With DFT (r2SCAN), we obtain for Sn_Si in monoclinic Sc3SiTe2 (space group C2/m) (substituted fraction x = 1/6) an a-axis lattice constant of 7.065 Å, a b-axis lattice constant of 12.23 Å, a lattice parameter c of 7.138 Å, a mean dopant–neighbour distance over the 6 closest atoms of 2.868 Å and a lattice volume change on a per-atom basis of 1.290 %.
With DFT (PBEsol), we obtain for As_S (4-fold site) in rhombohedral AgBS2 (space group R3c) (substituted fraction x = 1/12) a ΔE_sub of 1.96 eV.
Calculations on orthorhombic Bi2In2S2SeTe3 (space group Imm2) with DFT (PBEsol) (remark: doubtful: it relaxed to a cell whose proportions differ from the given one's by over 8%) yield a density of states within about 0.4 eV of the Fermi energy of 0.474 states/eV per atom and an In4S2SeTe3–Bi4S2SeTe3 mixing energy (Imm2 endmembers as reference) of 12.42 meV per atom.
Calculations on the (10-10) surface of Sc3Pd2Ni (space group P-3m1) (11.8 Å film) with DFT (PBEsol) yield a work function of 3.38 eV.
Calculations on In_Ge (site 3 of 4) in monoclinic Ge4Si7Sn (space group Cm) (substituted fraction x = 1/12) with DFT (PBEsol) (remark: doubtful) yield a ΔE_sub of 0.85 eV.
Calculations on Al_Ga in tetragonal As3GaHf2 (space group P-4m2) (substituted fraction x = 1/8) with DFT (r2SCAN) yield a density of states within about 0.4 eV of the Fermi energy of 0.333 states/eV per atom.
Calculations on Si_Al (site 2 of 4) in monoclinic Al8Hf3Nb (space group Cm) (substituted fraction x = 1/24) with DFT (r2SCAN) yield a ΔE_sub of 0.53 eV.
With DFT (PBEsol), we obtain for tetragonal Al4As3GaP2 (100) (space group I-4m2) (thickness t = 5.9 Å) an electron affinity (EA) of 5.18 eV.
Calculations on the (10-10) surface of Sc3PdAl3Si2 (space group P-62m) (5.7 Å film) with DFT (PBEsol) yield a work function of 3.55 eV.
Calculations on trigonal GeNiTi (space group P31m) with AM05 yield a density of states within about 0.4 eV of the Fermi energy of 0.722 states/eV per atom.
Calculations on the (10-10) surface of LaPdAg2In4 (space group R-3m) (6.7 Å film) with DFT (r2SCAN) yield a work function of 3.99 eV.
Calculations on monoclinic CoFe2Pt3 (110) (space group P2/m) (thickness t = 9.2 Å) with r²SCAN+rVV10 yield a calculated energy gap of 0.00 eV.
With TM, we obtain for a thin film exposing the (100) face of Al2TiV (~8 Å thick ({110} of the parent tetragonal lattice)) a density of states within about 0.2 eV of the Fermi energy of 0.700 states/eV per atom.
Calculations on Vac_S^0 in tetragonal SV2 (space group P4/nmm) (24 atoms per supercell) with mBEEF yield a density of states within about 0.4 eV of the Fermi energy of 0.725 states/eV per atom.
Calculations on a neutral Sn-on-Bi antisite in PbBi2SnO6 (space group R-3) (40-atom cell, from the pure elements) with AM05 (remark: doubtful: the cells may differ in a second way, such as a distortion that only some of them made, so their differences needn't come from the stated change) yield a defect formation enthalpy ΔHf of 0.52 eV.
With DFT (r2SCAN), we obtain for Pd substituting for Ru in RuAl2 (space group I4/mmm) (1 in 16) an a-axis lattice constant of 3.132 Å, a lattice parameter c of 8.428 Å, a mean dopant–neighbour distance over the 14 closest atoms of 2.810 Å and a lattice volume change on a per-atom basis of 0.435 %.